Simulation summary

r²SCAN hyperfine tensors in a cluster-correlation expansion (single nuclei) run on singly negative NV centre in zinc-blende SiC with a lattice strain of (+1, +1, 0)% and a nuclear spin bath of 1% ¹³C and 3.5% ²⁹Si finished: spin dephasing time T2* = 0.580 µs